Simulation summary

HSE06@PBE gives the (0001) surface of lonsdaleite (C) [P63/mmc] (10.4 Å film, hydrogen-capped) an EA of 0.69 eV.
r²SCAN gives the tetragonal Co₂NiSi₆(1 0 0) surface [#139] (5.6 Å film) (remark: doubtful: it includes the strain energy of another functional's geometry) a surface energy γ of 1.87 J m⁻².